First-principles data

Within revTPSS, intermetallic Pd2PtSn [P4/mmm] (remark: doubtful: it includes the strain energy of another functional's geometry) is found to have an energy of mixing from Pt3Sn and Pd3Sn in the Pm-3m structure of -13.61 meV/atom.